Simulation summary

ordered BeSe0.5S0.5 [#33] was studied in r2SCAN meta-GGA, where its κ_L along the highest-κ direction at 300 K (r2SCAN, BTE) equals 47.56 W m-1 K-1.